Task: estimate the DFT-LDA result for hexagonal iron(II) sulfide (FeS) (No. 194).
Answer: DOS within ~0.2 eV of E_F 0.965 states/eV per atom and average electron speed at the Fermi level 2.769 10⁵ m/s

Task: estimate the r2SCAN meta-GGA result for cubic LiRuZn₂ (No. 225).
Answer: DOS within ~0.2 eV of E_F 0.415 states/eV per atom and average electron speed at the Fermi level 5.611 10⁵ m/s

Q: What does DFT-LDA give for titanium nitride (TiN)?
A: The DOS within ~0.2 eV of E_F is 0.389 states/eV per atom and the average electron speed at the Fermi level is 7.541 10⁵ m/s.

Task: estimate the DFT-LDA result for TiAl3O6 (R3).
Answer: DOS within ~0.2 eV of E_F 0.532 states/eV per atom, spin polarization P close to the Fermi level 100 % and maximum site-projected spin moment 1.000 Bohr magnetons

Task: estimate the rev-vdW-DF2 result for monoclinic TiMo₂NiSi₄ (No. 6) (-3% uniaxial strain along [100]).
Answer: DOS within ~0.2 eV of E_F 0.480 states/eV per atom

Task: estimate the DFT-LDA result for trigonal ZrTiNbN₃ (No. 156).
Answer: DOS within ~0.2 eV of E_F 0.397 states/eV per atom

Task: estimate the DFT (PBEsol) result for tetragonal ordered Cd₀.₅Hg₀.₅O (No. 123).
Answer: DOS within ~0.2 eV of E_F 0.171 states/eV per atom and average electron speed at the Fermi level 3.644 10⁵ m/s

In the lab, Mn4N (Pm-3m) shows an ordered moment of 3.85 μB (ε, for Mn, 77 K, corner site Mn I (0,0,0), neutron diffraction).
Q: What does DFT (PBEsol) give for ε-tetramanganese nitride (remark: doubtful)?
A: The DOS within ~0.2 eV of E_F is 1.003 states/eV per atom, the spin polarization P close to the Fermi level is 57.81 % and the maximum site-projected spin moment is 3.099 Bohr magnetons.

Task: estimate the DFT (PBE) result for tetragonal MnCoPd₃Ni₃ (No. 99) (+1% uniaxial strain along [001]).
Answer: DOS within ~0.2 eV of E_F 1.085 states/eV per atom, spin polarization P close to the Fermi level -64.57 %, maximum site-projected spin moment 3.588 Bohr magnetons, E_strain 0.429 meV per atom and uniaxial tensile stress (negative in compression) 1.216 GPa

Task: estimate the r2SCAN meta-GGA result for monoclinic LaTi₃Si₄ (No. 6) (-2.4% biaxial strain in the (010) plane).
Answer: DOS within ~0.2 eV of E_F 0.557 states/eV per atom, E_strain 13.22 meV per atom and direction-averaged in-plane stress σ_ip (positive for tension) -4.847 GPa

Task: estimate the DFT (PBE) result for trigonal AuSbSn₂ (No. 164).
Answer: DOS within ~0.2 eV of E_F 0.474 states/eV per atom

Task: estimate the LAK result for rhombohedral TiHfCSi (No. 160) (at 6 GPa).
Answer: DOS within ~0.2 eV of E_F 0.346 states/eV per atom and average electron speed at the Fermi level 5.588 10⁵ m/s